Computed values

Pt2CuB in Immm by r2SCAN => average volume per atom 12.4 Å³ per atom
Ti8CN7 in Fm-3m by r2SCAN => net magnetic moment μ 0.00 μB per atom
Sr2AuO3(11-2) in C2/m by r2SCAN => IP 4.45 eV
CuBe4AlO6 in P63/mmc by r2SCAN+U => calculated minimum direct energy gap 3.31 eV
Y2CdWO7 in Cmcm by r2SCAN => ρ 6.67 g/cm³, energy above the lowest-energy combination of other phases 67 meV atom⁻¹, atomisation energy per atom 6.24 eV/atom
Y6RuO12 in R-3 by r2SCAN (remark: the magnetic order is undecided) => highest magnetic moment on any atom 1.10 Bohr magnetons, magnetization 0.09 T, energy change from FM to the most stable non-FM ordering 1 meV per magnetic atom
KZn8GaAl10S24 in P1 by r2SCAN => hole self-trapping energy 1.03 eV, STH level depth 2.16 eV
Ta4W2AuTe in Cmcm by r2SCAN => ρ 15.46 g/cm³, energy above the lowest-energy combination of other phases 104 meV atom⁻¹, atomisation energy per atom 6.78 eV/atom, electronic DOS g(EF) 0.51 per eV per atom